compound & symmetry & case & method & remark & result \\
\hline
Sc$_{2}$InN$_{3}$ & C2/m & -1.6% biaxial strain in the (001) plane & SevenNet-0 (machine-learned potential) & - & energy relative to the unstrained cell 6.615 meV/atom; mean in-plane stress, positive in tension -5.760 GPa \\
ordered Sn$_{0.75}$Si$_{0.25}$C & P$\bar{4}$3m & +1.6% biaxial strain in the (001) plane, other dimensions held & SevenNet-l3i5 (machine-learned potential) & - & energy relative to the unstrained cell 6.814 meV/atom; mean in-plane stress, positive in tension 4.521 GPa \\
ordered Mg$_{0.5}$Zn$_{0.5}$O & P4/mmm & +2% biaxial strain in the (001) plane & DFT-r2SCAN & - & energy relative to the unstrained cell 6.242 meV/atom; mean in-plane stress, positive in tension 5.154 GPa \\
Cd$_{2}$PtZn & P4/mmm & -1.2% biaxial strain in the (001) plane & DFT-PBEsol & doubtful & energy relative to the unstrained cell 1.987 meV/atom \\